{"formula": "V6Ru7", "sg": "R-3m", "case": "+0.75% uniaxial strain along [0001]", "xc": "GGA-PBEsol", "N(E) within ~0.4 eV of E_F [states/eV per atom]": 1.058, "strain energy [meV/atom]": 0.533, "uniaxial stress (tension positive) [GPa]": 2.302}
{"formula": "rhombohedral TaWMoN3", "sg": "No. 146", "case": "+1.5% uniaxial strain along [0001]", "xc": "r2SCAN meta-GGA", "N(E) within ~0.4 eV of E_F [states/eV per atom]": 0.417, "strain energy [meV/atom]": 4.705, "uniaxial stress (tension positive) [GPa]": 9.896}
{"formula": "orthorhombic TaNb2MoS8", "sg": "No. 25", "case": "at 1.5 GPa", "xc": "rev-vdW-DF2", "N(E) within ~0.4 eV of E_F [states/eV per atom]": 0.589}
{"formula": "orthorhombic IrIn2", "sg": "No. 70", "case": "+3% biaxial strain in the (001) plane", "xc": "r2SCAN meta-GGA", "N(E) within ~0.4 eV of E_F [states/eV per atom]": 0.528, "strain energy [meV/atom]": 21.82, "mean biaxial stress (tension positive) [GPa]": 5.460}